Simulation summary

crystal	symmetry	system	method	remark	result
Tl2SeCl2Br4	I4/m	(101) surface, 17.4 Å film	MACE-MPA-0 (machine-learned potential)	-	surface energy 0.03 J/m2
In₂Au₂Ca	I4/mmm	(100) slab, 4.3 Å thick layer	r²SCAN	-	mean distance to the nearest neighbour 2.864 Å; distance between the film's outermost nuclei 3.070 Å; shortest distance between two atoms 2.825 Å
3R-TaSe₂	-	-	MS-PBEl	-	density of states within about 0.4 eV of the Fermi level 0.631 states/eV per atom
GaFe₄Ti₅	P4/mmm	(101) slab, 5.7 Å thick layer	PBEsol	-	surface energy 2.79 J/m2
Ti2Sn3S6Se4	C2/m	sheet, 1 layer	rVV10	-	density of states within about 0.2 eV of the Fermi level 0.168 states/eV per atom
Ir₂RuSi₂	P3̄m1	Au-on-Ir substitution (AuIr), 1 of 12 replaced	PBEsol	-	density of states within about 0.4 eV of the Fermi level 0.467 states/eV per atom
HfY₂CaAs₄	P2/m	Ta-on-Hf substitution (TaHf), 1 of 4 replaced	PBEsol	-	density of states within about 0.4 eV of the Fermi level 0.193 states/eV per atom
Y8GeAs3Te3	R-3m	neutral N interstitial, 30-atom cell	r²SCAN	-	largest shift of a host atom 0.412 Å
Bi₂RuNaO₆	P2₁/c	(001) slab, 12.0 Å thick layer	HSE06	not the ground state	ionization energy 5.19 eV
Zn₂CdSeTe₂	I4̄m2	(100) slab, 6.4 Å thick layer	TASK	-	electron affinity 3.02 eV
ordered Cs₁.₅Rb₀.₅CuP	Pm	Si-on-P substitution (SiP) (10-fold site), 1 of 8 replaced	LDA	-	net spin moment of the cell 0.974 μB; largest spin moment on one atom 0.507 μB
Ru₄VGe₃	I4/mmm	(100) slab, 10.6 Å thick layer	HSE06	doubtful	density of states within about 0.2 eV of the Fermi level 0.227 states/eV per atom
Cs2BaCd2Te4	P-1	-	HSE06	-	theoretical widest gap near the Fermi level 2.222 eV; theoretical gap between filled and empty levels 2.222 eV
NbRbS₃	Cmc2₁	(010) slab, 18.2 Å thick layer	TASK	-	ionization energy 4.69 eV
AlMnTe₄	P2/m	-	r²SCAN+rVV10	-	mean spacing of the layers 6.031 Å
La8Ga2Si	P-1	neutral Ga interstitial, 33-atom cell, from the pure elements	LDA	doubtful: it includes the strain energy of another functional's geometry	formation energy -1.28 eV
Pd₇Mo	I4/mmm	-	r²SCAN+SOC	-	density of states within about 0.2 eV of the Fermi level 0.834 states/eV per atom
Ti6Ta2Mo	P-3	-	PBEsol	-	density of states within about 0.2 eV of the Fermi level 1.115 states/eV per atom; shear modulus (Hill average) 42.35 GPa; Young's modulus (Hill average) 115.6 GPa; elastic constant C11 203.8 GPa; elastic constant C12 124.7 GPa; elastic constant C13 91.96 GPa
plumboselite (Pb₃SeO₅)	Cmc2₁	2D sheet, layer count 1	HLE16	-	theoretical smallest direct gap 3.761 eV
Co2AlSi2	P-3m1	Mg substituting for Si, 25% Mg	N12	-	density of states within about 0.4 eV of the Fermi level 0.631 states/eV per atom
ordered Ga₀.₃₇₅Al₀.₆₂₅P₀.₅As₀.₅	R3m	neutral vacant Al site (VAl) (site 3 of 5), supercell size: 48 atoms, reference: pure elements	LDA	doubtful: it includes the strain energy of another functional's geometry	formation energy 5.18 eV
Au₃Te₆BrCl₂	P1	-	r²SCAN+D3(BJ)	-	shear modulus (Hill average) 12.40 GPa; Young's modulus (Hill average) 33.42 GPa; highest zone-centre vibration of the computed cell 176.0 cm⁻¹; energy of mixing from AuTe2Cl and AuTe2Br in the Cm structure 1.838 meV/atom; Poisson's ratio (Hill average) 0.348; longitudinal speed of sound in a polycrystal 2.708 km/s
NpLi₃O₄	Fmmm	Mg-on-Li substitution (MgLi) (site 1 of 3), 1 of 12 replaced	HISS	-	theoretical widest gap near the Fermi level 1.579 eV; theoretical gap between filled and empty levels 1.579 eV; net spin moment of the cell 9 μB; largest spin moment on one atom 2.346 μB
ordered Sn₀.₂Ge₀.₈S₀.₆Te₀.₄	R3m	(112̄0) slab, 4.0 Å thick layer	PBEsol	-	ionization energy 4.92 eV